Computed values

With B2GP-PLYP-D3(BJ)//ωB97X-D3(BJ), we obtain for the reaction PF2Cl(g) + e⁻ → PF2⁺(g) + Cl⁻(g) + e⁻ (remark: not checked against measurements) a thermochemical threshold energy at 0 K of 8.94 eV.